First-principles data

r2SCAN+rVV10 gives In(TeO3)F in No. 14 (at 300 K) a lattice thermal conductivity κ_L in the a direction of 1.6 W/(m·K), a lattice thermal conductivity along [010] of 4.2 W/(m·K) and a κ_L,c of 3.9 W/(m·K).